- Hg3ZnCl8 [R-3m]: r²SCAN+rVV10 dNN(Zn–Cl) 2.49 Å, dNN(Hg–Cl) 2.65 Å
- tetragonal Co2PdSi2 [P4/mbm]: r2SCAN dNN(Co–Si) 2.34 Å, dNN(Pd–Si) 2.52 Å
- FrMgSb [P4/nmm]: r²SCAN+rVV10 dNN(Mg–Sb) 2.93 Å, dNN(Fr–Sb) 3.87 Å
- trigonal CsNaPtCl6 [P312]: r²SCAN+rVV10 dNN(Pt–Cl) 2.33 Å, dNN(Na–Cl) 2.74 Å, dNN(Cs–Cl) 3.41 Å
- orthorhombic Ca2NiCuSn4 [Amm2]: r2SCAN dNN(Ni–Sn) 2.48 Å, dNN(Cu–Sn) 2.51 Å, dNN(Ca–Cu) 3.33 Å, dNN(Ca–Sn) 3.34 Å
- Sc5In2Sb [I4/mcm]: r2SCAN dNN(Sc–In) 2.96 Å, dNN(Sc–Sb) 3.14 Å
- tetragonal Mn2Co2Ir2GaSi [P-4m2]: r2SCAN dNN(Ir–Si) 2.50 Å, dNN(Mn–Ir) 2.50 Å, dNN(Mn–Co) 2.52 Å, dNN(Co–Ga) 2.56 Å
- monoclinic Rb3KIn2I6 [C2/m]: r²SCAN+rVV10 dNN(In–I) 3.50 Å, dNN(K–I) 3.50 Å, dNN(Rb–I) 3.61 Å
- rhombohedral Rb2K2BeAs2 [R-3m]: r²SCAN+rVV10 dNN(Be–As) 2.07 Å, dNN(K–As) 3.44 Å, dNN(Rb–As) 3.49 Å
- C24H26N2O18 [P-1]: r²SCAN+rVV10 dNN(H–O) 0.97 Å, dNN(H–N) 1.03 Å, dNN(C–H) 1.08 Å, dNN(C–O) 1.22 Å, shortest C–C distance 1.39 Å
- NaUI6 [C2]: r²SCAN+U dNN(U–I) 2.93 Å, dNN(Na–I) 3.16 Å
- Ti3Ga4 [I4/mmm]: r2SCAN shortest Ga–Ga distance 2.56 Å, dNN(Ti–Ga) 2.68 Å
- monoclinic Li6Sb2S7 [C2/m]: r2SCAN dNN(Sb–S) 2.48 Å, dNN(Li–S) 2.51 Å
- monoclinic ZnInGaBr4 [P21/m]: r²SCAN+rVV10 dNN(Zn–Br) 2.40 Å, dNN(Ga–Br) 3.02 Å, dNN(In–Br) 3.27 Å
- Sr3Th3UN8 [R-3m]: r2SCAN dNN(U–N) 2.21 Å, dNN(Th–N) 2.47 Å, dNN(Sr–N) 2.73 Å
- hexagonal Ti2NiSb2 [P63/mmc]: r2SCAN dNN(Ni–Sb) 2.43 Å, dNN(Ti–Sb) 2.81 Å
- triclinic C8H9CoNO6 [P-1]: r²SCAN+rVV10 dNN(H–O) 0.97 Å, dNN(N–H) 1.02 Å, dNN(H–C) 1.08 Å, dNN(C–O) 1.26 Å, shortest C–C distance 1.39 Å, dNN(Co–O) 2.04 Å
- orthorhombic Sc2ZnB6 [Pbam]: r2SCAN shortest B–B distance 1.69 Å, dNN(Zn–B) 2.28 Å, dNN(Sc–B) 2.47 Å
- trigonal Ca2PtZn6 [P-3m1]: r2SCAN shortest Zn–Zn distance 2.59 Å, dNN(Pt–Zn) 2.62 Å, dNN(Ca–Zn) 3.04 Å
- tetragonal MnNi7Sb2As2 [I4/mmm]: r2SCAN dNN(Ni–As) 2.30 Å, dNN(Mn–Ni) 2.53 Å, shortest Ni–Ni distance 2.53 Å, dNN(Ni–Sb) 2.58 Å
- tetragonal Sc2IrPt3Sn4 [P-4m2]: r2SCAN dNN(Pt–Sn) 2.53 Å, dNN(Ir–Sn) 2.65 Å, dNN(Sc–Sn) 3.11 Å
- monoclinic Cd(NH3)2F2 [C2/m]: r²SCAN+rVV10 dNN(N–H) 1.01 Å, dNN(H–F) 1.86 Å, dNN(Cd–N) 2.25 Å
- tetragonal La4CoAg3 [P4/mmm]: r2SCAN dNN(La–Co) 3.13 Å, dNN(La–Ag) 3.28 Å
- rhombohedral CeIClF [R3m]: r²SCAN+rVV10 dNN(Ce–F) 2.42 Å, dNN(Cl–F) 2.95 Å, dNN(Ce–I) 3.30 Å